Calculated properties

According to N12, Ag3 Au1 Cs1 P2 Rb1 (Cm) (remark: doubtful) has a mean electronic relative permittivity of 7.577 and a long-wavelength refractive index (mean over directions) of 2.753.
According to BLYP, Ir1 Ru1 W2 (Cmmm) has a density of states within about 0.2 eV of the Fermi level of 0.824 states/eV per atom and a mean Fermi velocity of 5.290 10⁵ m/s.
According to PBEsol, Ca4 H1 I1 N2 (R-3m) has a volume of 18.7 Å³ per atom.
At the HSE03+SOC level, Ta2NbSi (Ama2) (-0.5% biaxial strain in the (010) plane) shows a volume of 16.5 Å³ per atom.